CH2CHCC adsorbed on the Mo (110) facet / optB88-vdW//rev-vdW-DF2 (remark: the same calculation in rev-vdW-DF2 missed its lab check) / formation energy (against CH4(g) and H2(g)): 2.84 eV
N_O in amorphous In-Ga-Zn-O (In:Ga:Zn = 2:1:3), Fermi level at the conduction band edge, reference states ½N2 and ½O2, oxygen site with original nearest neighbors Ga (1.87 Å) and Zn (1.97, 2.02, 2.20 Å) / DD-PBE0 (remark: a learned potential made the glass; not checked against measurements, and a related check on crystals missed; one site in one model) / formation energy (charge +1): 5.94 eV / formation energy (charge -1): 3.72 eV
cyclo[CH2CH2CH2CH2CH2CH] adsorbed on Ir(111) / r2SCAN+rVV10//rev-vdW-DF2 (remark: the same calculation in rev-vdW-DF2 missed its lab check) / formation energy (against CH4(g) and H2(g)): 3.82 eV
PF adsorbed on Ru(0001) / r2SCAN+rVV10//rev-vdW-DF2 (remark: the same calculation in rev-vdW-DF2 missed its lab check) / formation energy (against HF(g), PH3(g) and H2(g)): -2.92 eV
interstitial O2 in a-InGaZnO with In:Ga:Zn = 1:1:2, site next to a void, relaxing at q = 0 to triplet O2 with no O–metal bonds, Fermi level at the CBM, referenced to gas-phase O2 / HSE06 (relaxed in HSE06) (remark: a learned potential made the glass; not checked against measurements, and a related check on crystals missed; without dispersion; one site in one model; includes a lasting rearrangement of the glass) / formation energy (charge -1): -0.08 eV / formation energy (charge -2): -1.20 eV
AlHI adsorbed on Al-terminated RuAl(100) / r2SCAN+rVV10//rev-vdW-DF2 (remark: the same calculation in rev-vdW-DF2 missed its lab check) / formation energy (against Al(s) and HI(g)): -1.85 eV
interstitial Cl in amorphous Ga-Zn-O with an Ga/Zn atomic ratio of 1/1, at a site where it rests at charge -1 as a chloride ion, with Cl bonded to Zn at 2.26 Å, Zn at 2.38 Å, Ga at 2.67 Å, Fermi level at the conduction band minimum, against ½Cl2 / DD-PBE0 (remark: a learned potential made the glass; not checked against measurements; one site in one model) / formation energy (charge -1): -1.43 eV
SiH3SiHSiH3 adsorbed on Si-terminated CoSi2(111) with 16.1 × 10¹⁴ atoms/cm² of predeposited Si, supercell area of 1.12 nm² / RPBE//rev-vdW-DF2 (remark: the same calculation in rev-vdW-DF2 missed its lab check on clean surfaces) / formation energy (against SiH4(g) and H2(g)): -0.09 eV
self-trapped holes (a peroxide at charge +2) in amorphous In-Ga-Zn oxide (In:Ga:Zn = 1:2:1), on atoms within a few Å of an O site at the top of the valence band, originally bonded to Ga at 1.88 Å, Zn at 1.95 Å, Zn at 2.00 Å, Zn at 2.08 Å, Fermi level at the conduction band minimum, against the perfect film / r²SCAN (remark: a learned potential made the glass; not checked against measurements, and a related check on crystals missed; a single hole may be bound too weakly; one site in one model; includes a lasting rearrangement of the glass; a lower form of another sort isn't counted; the holes would rather be in the valence band) / formation energy (charge +1): 1.77 eV
Al(CH3)3Cl adsorbed on the Rh (111) facet / optB88-vdW//rev-vdW-DF2 (remark: the same calculation in rev-vdW-DF2 missed its lab check; a pose with a barely broken bond is lower; some starts fell apart, so it may be short-lived) / formation energy (against Al(s), CH4(g), HCl(g) and H2(g)): -0.52 eV
SiHF(ads) on Mo5Si3(110) with Si termination / r2SCAN+rVV10//rev-vdW-DF2 (remark: the same calculation in rev-vdW-DF2 missed its lab check) / formation energy (against HF(g), SiH4(g) and H2(g)): -2.06 eV
TiCp2 adsorbed on Si-terminated C54-TiSi2(111) / rev-vdW-DF2 (remark: this method missed its lab check) / formation energy (against Ti(s), CH4(g) and H2(g)): 9.20 eV
F_i in a melt-quenched a-InGaZnO4 model, dT/dt = -3 K/ps during the quench, site of a twofold-coordinated fluoride anion at charge -1, F–Ga distances of 2.00 and 2.05 Å, Fermi energy at the conduction band edge, with respect to ½F2 / DD-PBE0 (remark: a learned potential made the glass; not checked against measurements; one site in one model) / formation energy (charge -1): -3.29 eV
Al(N(CH3)2)(C2H5) adsorbed on Al/Sc-terminated Al3Sc(111) / rev-vdW-DF2 (remark: this method missed its lab check) / formation energy (against Al(s), CH4(g), NH3(g) and H2(g)): 1.51 eV
Cl interstitial in 1:3:2 (In:Ga:Zn) amorphous In-Ga-Zn oxide, site that at charge -1 holds Cl as chloride bridging one Ga cation at 2.39 Å and two Zn cations at 2.49 and 2.64 Å, Fermi energy at the conduction band bottom, half of one Cl2 molecule as reference / HSE06 (relaxed in HSE06) (remark: a learned potential made the glass; not checked against measurements; one site in one model) / formation energy (charge -1): -1.07 eV
interstitial H in amorphous In-Ga-O with an In/Ga atomic ratio of 3/1, mean over sites, E_F = E_CBM, vs. ½H2 / HSE06 (remark: a learned potential made the glass; not checked against measurements) / formation energy (charge +1): -0.95 eV
an interstitial O2 molecule in amorphous In-Ga-Zn oxide (In:Ga:Zn = 3:1:1), at a site beside a void where it rests at charge 0 as a triplet O2 molecule, with O bonded to no metal, and O bonded to no metal, Fermi level at the conduction band minimum, against O2 gas / DD-PBE0 (remark: a learned potential made the glass; not checked against measurements, and a related check on crystals missed; without dispersion; one site in one model) / formation energy (charge 0): 0.78 eV / formation energy (charge -1): 0.41 eV / formation energy (charge -2): 0.10 eV
Mo(PF3) adsorbed on Si-terminated Mo3Si(110) / r2SCAN+rVV10//rev-vdW-DF2 (remark: the same calculation in rev-vdW-DF2 missed its lab check) / formation energy (against Mo(s), HF(g), PH3(g) and H2(g)): -1.75 eV
SiF2CH3 adsorbed on Ni/Si-terminated NiSi(010) (axes b < a < c) / RPBE//rev-vdW-DF2 (remark: the same calculation in rev-vdW-DF2 missed its lab check) / formation energy (against CH4(g), SiH4(g), HF(g) and H2(g)): -2.23 eV
atomic H adsorbed on Si-terminated tetragonal MoSi2(112) / r2SCAN+rVV10//rev-vdW-DF2 (remark: the same calculation in rev-vdW-DF2 missed its lab check) / formation energy (against H2(g)): -0.62 eV
Ti on Hf's site near the interface of amorphous HfO2 on amorphous SiO2, 0.4 Å into the amorphous HfO2 from interface 2, at a site bonded to 7 O, Fermi level at the VBM of amorphous HfO2, against hcp Ti and hcp Hf / r²SCAN (remark: one site in one model; not converged with the cell's size; not checked against measurements) / formation energy (charge -1): 4.38 eV
near-interface O vacancy in Al2O3/Si(001), 2.8 Å into the amorphous Al2O3 from interface 1, the upper (001) face of Si against Al2O3, at a site bonded to 3 Al, Fermi level at the VBM of Si, against O2 molecules / HSE06 (remark: one site in one model; not checked against measurements) / formation energy (charge 0): 6.49 eV
interstitial N2 in a-InGaZnO with In:Ga:Zn = 10:1:1, at a site beside a void where it rests at charge 0 as an N2 molecule, with N bonded to In at 2.64 Å, and N bonded to In at 2.47 Å, Fermi level at the conduction band minimum, against N2 gas / HSE06 (relaxed in HSE06) (remark: a learned potential made the glass; not checked against measurements; without dispersion; one site in one model; includes a lasting rearrangement of the glass) / formation energy (charge 0): 1.75 eV
CH3CH(O)CH2NCH on Ni-terminated δ-Ni2Si(100), axes b < a < c / optB88-vdW//rev-vdW-DF2 (remark: the same calculation in rev-vdW-DF2 missed its lab check) / formation energy (against CH4(g), NH3(g), H2O(g) and H2(g)): 3.13 eV
Ti(N(CH3)2) adsorbed on N/Ti-terminated TiN(100) / rev-vdW-DF2 (remark: this method missed its lab check) / formation energy (against Ti(s), CH4(g), NH3(g) and H2(g)): 2.20 eV
cyclo-CCHCHCHCH adsorbed on W(110) / rev-vdW-DF2 (remark: this method missed its lab check) / formation energy (against CH4(g) and H2(g)): 3.96 eV
interstitial O in amorphous In-Zn oxide (In:Zn = 5:1), at a site where it rests at charge 0 as a peroxide ion, with O bonded to In at 2.26 Å, In at 2.33 Å, and O bonded to Zn at 2.06 Å, In at 2.29 Å, In at 2.36 Å, Fermi level at the conduction band minimum, against ½O2 / DD-PBE0 (remark: a learned potential made the glass; not checked against measurements, and a related check on crystals missed; a single hole may be bound too weakly; one site in one model) / formation energy (charge -1): 0.03 eV
vacant Si site near the SiO2/Si(001) interface (structural model 3), 2.0 Å inside the Si as measured from interface 2, site with 4 bonds to Si, E_F = 0 (VBM of Si), relative to elemental Si / r²SCAN (remark: one site in one model; not checked against measurements) / formation energy (charge +1): 3.82 eV
O-vacancy defect near the interface of an amorphous ZrO2 film on amorphous Al2O3, distance to interface 1 = 0.1 Å, in a-Al2O3, neighbors 1 × Al, 2 × Zr, E_F − E_VBM(a-ZrO2) = 0, μ from the O2 molecule / HSE06 (remark: one site in one model; not checked against measurements) / formation energy (charge -1): 10.91 eV / formation energy (charge -2): 16.00 eV
CH3CNCH3 adsorbed on the Cu (111) facet / RPBE//rev-vdW-DF2 (remark: the same calculation in rev-vdW-DF2 missed its lab check) / formation energy (against CH4(g), NH3(g) and H2(g)): 4.63 eV
SiF adsorbed on Si-terminated NbSi2(10-12) / rev-vdW-DF2 (remark: this method missed its lab check) / formation energy (against HF(g), SiH4(g) and H2(g)): -1.89 eV
N_O defect in a-Ga-Zn-O (Ga/Zn = 1/5), Fermi level at the conduction band edge, reference states ½N2 and ½O2, oxygen site with original nearest neighbors Ga (1.87 Å) and Zn (2.02, 2.03, 2.12 Å) / HSE06 (relaxed in HSE06) (remark: a learned potential made the glass; not checked against measurements, and a related check on crystals missed; one site in one model) / formation energy (charge +1): 6.08 eV / formation energy (charge 0): 4.74 eV / formation energy (charge -1): 3.69 eV